DFT results

According to rev-vdW-DF2, the conversion of adsorbed Sc(C2H5)Br2 and adsorbed hydrogen into adsorbed ScBr2 and adsorbed C2H6 on Al/Sc-terminated Al3Sc(111) (remark: the saddle is only one stage's, and another may be higher; DFT didn't follow the whole path) has a Sc-C distance in the transition state (breaking bond) of 2.32 Å, a C-H distance in the transition state (forming bond) of 1.64 Å, a magnitude of the transition state's imaginary frequency (rigid slab) of 835 cm-1, a net Bader charge on the adsorbate in the transition state of -0.70 e and a zero-point correction to the forward barrier of -0.02 eV.